DFT results

crystal	symmetry	case	functional	result
TaFe2Al	P4/mmm	silicon replacing aluminum, 1 of 8 replaced	HSEsol	calculated gap between the highest occupied and lowest unoccupied levels 0.000 eV; maximum spin magnetic moment on a single atom 0.177 μB
Y3GeTe2	P-3m1	neutral interstitial boron atom, supercell of 24 atoms	WC	density of electronic states g(E) within roughly 0.4 eV on either side of the Fermi level 0.379 states/eV per atom
Zr3C2Si	P63/mmc	-	DFT (PBEsol)	density of electronic states g(E) within roughly 0.4 eV on either side of the Fermi level 0.284 states/eV per atom
BeHg3S4	I-42m	(100) surface plane, film thickness 11.2 Å	hybrid DFT (HSE06)	VBM depth below vacuum 6.95 eV